## NaNi2VS4 (space group P-42m)
r2SCAN meta-GGA results
volumetric mass density: 2.95 g/cm3
E_hull (compound itself excluded from the hull): 43 meV/atom
crystal binding energy relative to isolated atoms: 4.22 eV atom⁻¹
Fermi-level density of states: 0.30 per eV per atom

## 3R-niobium disulfide
r²SCAN+D4 results
volumetric mass density: 4.35 g/cm3
Fermi-level density of states: 0.53 per eV per atom
experimental value: density = 4.4 g/cm³ (rhombohedral, 298 K)

## GdScBi intermetallic (space group I4/mmm)
r2SCAN meta-GGA results
volumetric mass density: 8.18 g/cm3
E_hull (compound itself excluded from the hull): -40 meV/atom
crystal binding energy relative to isolated atoms: 4.23 eV atom⁻¹
Fermi-level density of states: 0.42 per eV per atom

## MoSBr (space group F-43m)
r²SCAN+rVV10 results
volumetric mass density: 5.60 g/cm3
E_hull (compound itself excluded from the hull): -44 meV/atom
crystal binding energy relative to isolated atoms: 4.45 eV atom⁻¹